crystal & symmetry & theory & shear modulus μ [GPa] & E [GPa] \\
\hline
Pt₅B₂ & C2/c & r2SCAN & 34 & 98 \\